crystal  symmetry  case  functional  remark  result
Ti₅CuSb₃ (titanium copper antimonide)  P6₃/mcm  r2SCAN structure  LAK + Boltzmann transport with a constant mean free path  the same calculation in r2SCAN missed its lab check; so anisotropic that a polycrystal's value can lie far from the mean  normal Hall coefficient at 295 K (low field along a, negative for n-type conduction) 5.91 ×10⁻¹⁰ m³/C; low-field ordinary Hall coefficient R_H at 295 K for B ∥ c -13.7 ×10⁻¹⁰ m³/C; ordinary R_H at 295 K (low-field limit, directional average, negative if electron-like) -0.611 ×10⁻¹⁰ m³/C
Mg-Ga compound MgGa₂  Pbam  r2SCAN structure, axes c < a < b  r2SCAN + Boltzmann transport with a constant mean free path  this method missed its lab check; so anisotropic that a polycrystal's value can lie far from the mean  normal Hall coefficient at 295 K (low field along a, negative for n-type conduction) 1.03 ×10⁻¹⁰ m³/C; ordinary Hall coefficient R_0 at 295 K in a weak field parallel to b (negative for electron-like carriers) -1.15 ×10⁻¹⁰ m³/C; low-field ordinary Hall coefficient R_H at 295 K for B ∥ c 9.17 ×10⁻¹⁰ m³/C; ordinary R_H at 295 K (low-field limit, directional average, negative if electron-like) 3.02 ×10⁻¹⁰ m³/C
quicksilver  R3̄m  r2SCAN structure  LAK + Boltzmann transport with a constant mean free path  the same calculation in r2SCAN missed its lab check; the lattice has imaginary phonons at 295 K in one or more functionals  normal Hall coefficient at 295 K (low field along a, negative for n-type conduction) -0.832 ×10⁻¹⁰ m³/C; low-field ordinary Hall coefficient R_H at 295 K for B ∥ c -0.691 ×10⁻¹⁰ m³/C; ordinary R_H at 295 K (low-field limit, directional average, negative if electron-like) -0.785 ×10⁻¹⁰ m³/C
ZrCu2Cd  Fm-3m  -  r2SCAN + Boltzmann transport with electron-phonon scattering  this method missed its lab check on Hall coefficients for a constant mean free path  low-field ordinary Hall constant at 295 K (positive if hole-like) 1.72 ×10⁻¹⁰ m³/C; phonon-limited Hall mobility μ_H at 295 K 11 cm²/(V s)
BaPt2Ga2  P21/c  r2SCAN structure, axes b < c < a  HSE06 + Boltzmann transport with a constant relaxation time  the same calculation in r2SCAN missed its lab check on Hall coefficients for a constant mean free path; a component's sign depends on the scattering that is assumed; so anisotropic that a polycrystal's value can lie far from the mean  ordinary R_H at 295 K (low-field limit, directional average, negative if electron-like) 12.3 ×10⁻¹⁰ m³/C
Ca₄Pd₄Si₃ (calcium palladium silicide)  C2/c  r2SCAN structure, axes b < c < a  LAK + Boltzmann transport with a constant relaxation time  the same calculation in r2SCAN missed its lab check on Hall coefficients for a constant mean free path  ordinary R_H at 295 K (low-field limit, directional average, negative if electron-like) 3.45 ×10⁻¹⁰ m³/C
B2 rhodium aluminide  Pm3̄m  r2SCAN structure  r2SCAN with spin–orbit coupling + Boltzmann transport with a constant mean free path  the same calculation in r2SCAN missed its lab check; the mean Hall coefficient's sign depends on the scattering that is assumed  low-field ordinary Hall constant at 295 K (positive if hole-like) -2.03 ×10⁻¹⁰ m³/C
Ta-Pd compound TaPd  P4/nmm  -  RPBE + Boltzmann transport with electron-phonon scattering  the same calculation in r2SCAN missed its lab check on Hall coefficients for a constant mean free path; so anisotropic that a polycrystal's value can lie far from the mean  normal Hall coefficient at 295 K (low field along a, negative for n-type conduction) 2.78 ×10⁻¹⁰ m³/C; low-field ordinary Hall coefficient R_H at 295 K for B ∥ c 0.077 ×10⁻¹⁰ m³/C; ordinary R_H at 295 K (low-field limit, directional average, negative if electron-like) 1.88 ×10⁻¹⁰ m³/C; Hall mobility μ_H limited by electron-phonon scattering (T = 295 K, from orientationally averaged quantities) 12 cm²/(V s)
La-Ni-Ga compound LaNiGa  P2₁/c  r2SCAN structure, axes a < b < c  HSE06 + Boltzmann transport with a constant relaxation time  the same calculation in r2SCAN missed its lab check on Hall coefficients for a constant mean free path  ordinary R_H at 295 K (low-field limit, directional average, negative if electron-like) 1.92 ×10⁻¹⁰ m³/C
β-Sr₂GeN₂  -  r2SCAN structure, axes a < b < c  r2SCAN with spin–orbit coupling + Boltzmann transport with a constant mean free path  the same calculation in r2SCAN missed its lab check; its Fermi surface is small, so slight doping could change this greatly; the mean Hall coefficient's sign depends on the scattering that is assumed; so anisotropic that a polycrystal's value can lie far from the mean  normal Hall coefficient at 295 K (low field along a, negative for n-type conduction) 229 ×10⁻¹⁰ m³/C; ordinary Hall coefficient R_0 at 295 K in a weak field parallel to b (negative for electron-like carriers) -22.0 ×10⁻¹⁰ m³/C; low-field ordinary Hall coefficient R_H at 295 K for B ∥ c -278 ×10⁻¹⁰ m³/C; ordinary R_H at 295 K (low-field limit, directional average, negative if electron-like) -23.7 ×10⁻¹⁰ m³/C
Zr-Bi compound ZrBi₂  Pnnm  r2SCAN structure, axes c < a < b  LAK + Boltzmann transport with a constant mean free path  the same calculation in r2SCAN missed its lab check; without dispersion, so weakly bound layers or chains may lie too far apart; the mean Hall coefficient's sign depends on the scattering that is assumed; so anisotropic that a polycrystal's value can lie far from the mean  normal Hall coefficient at 295 K (low field along a, negative for n-type conduction) 39.9 ×10⁻¹⁰ m³/C; ordinary Hall coefficient R_0 at 295 K in a weak field parallel to b (negative for electron-like carriers) 7.90 ×10⁻¹⁰ m³/C; low-field ordinary Hall coefficient R_H at 295 K for B ∥ c -14.3 ×10⁻¹⁰ m³/C; ordinary R_H at 295 K (low-field limit, directional average, negative if electron-like) 11.2 ×10⁻¹⁰ m³/C
YNiSi₃ (yttrium nickel silicide)  Cmmm  r2SCAN structure, axes a < c < b  r2SCAN + Boltzmann transport with a constant relaxation time  this method missed its lab check on Hall coefficients for a constant mean free path; a component's sign depends on the scattering that is assumed; so anisotropic that a polycrystal's value can lie far from the mean  normal Hall coefficient at 295 K (low field along a, negative for n-type conduction) 1.09 ×10⁻¹⁰ m³/C; ordinary Hall coefficient R_0 at 295 K in a weak field parallel to b (negative for electron-like carriers) 2.97 ×10⁻¹⁰ m³/C; low-field ordinary Hall coefficient R_H at 295 K for B ∥ c 0.030 ×10⁻¹⁰ m³/C; ordinary R_H at 295 K (low-field limit, directional average, negative if electron-like) 1.36 ×10⁻¹⁰ m³/C
antifluorite dirhodium phosphide  -  -  RPBE + Boltzmann transport with electron-phonon scattering  the same calculation in r2SCAN missed its lab check on Hall coefficients for a constant mean free path  low-field ordinary Hall constant at 295 K (positive if hole-like) 2.48 ×10⁻¹⁰ m³/C; phonon-limited Hall mobility μ_H at 295 K 56 cm²/(V s)
NbRuB  Pmma  r2SCAN structure, axes b < c < a  r2SCAN with spin–orbit coupling + Boltzmann transport with a constant mean free path  the same calculation in r2SCAN missed its lab check; a component's sign depends on the scattering that is assumed; so anisotropic that a polycrystal's value can lie far from the mean  normal Hall coefficient at 295 K (low field along a, negative for n-type conduction) -0.437 ×10⁻¹⁰ m³/C; ordinary Hall coefficient R_0 at 295 K in a weak field parallel to b (negative for electron-like carriers) -10.7 ×10⁻¹⁰ m³/C; low-field ordinary Hall coefficient R_H at 295 K for B ∥ c -3.45 ×10⁻¹⁰ m³/C; ordinary R_H at 295 K (low-field limit, directional average, negative if electron-like) -4.86 ×10⁻¹⁰ m³/C
YPd  Cmcm  r2SCAN structure, axes a < c < b  LAK + Boltzmann transport with a constant relaxation time  the same calculation in r2SCAN missed its lab check on Hall coefficients for a constant mean free path; the mean Hall coefficient's sign depends on the scattering that is assumed; so anisotropic that a polycrystal's value can lie far from the mean  normal Hall coefficient at 295 K (low field along a, negative for n-type conduction) -0.641 ×10⁻¹⁰ m³/C; ordinary Hall coefficient R_0 at 295 K in a weak field parallel to b (negative for electron-like carriers) 0.159 ×10⁻¹⁰ m³/C; low-field ordinary Hall coefficient R_H at 295 K for B ∥ c -0.504 ×10⁻¹⁰ m³/C; ordinary R_H at 295 K (low-field limit, directional average, negative if electron-like) -0.329 ×10⁻¹⁰ m³/C
Sr2Pd2Al  Fdd2  r2SCAN structure, axes c < a < b  r2SCAN with spin–orbit coupling + Boltzmann transport with a constant mean free path  the same calculation in r2SCAN missed its lab check; the mean Hall coefficient's sign depends on the scattering that is assumed  normal Hall coefficient at 295 K (low field along a, negative for n-type conduction) -0.461 ×10⁻¹⁰ m³/C; ordinary Hall coefficient R_0 at 295 K in a weak field parallel to b (negative for electron-like carriers) 1.82 ×10⁻¹⁰ m³/C; low-field ordinary Hall coefficient R_H at 295 K for B ∥ c 0.887 ×10⁻¹⁰ m³/C; ordinary R_H at 295 K (low-field limit, directional average, negative if electron-like) 0.749 ×10⁻¹⁰ m³/C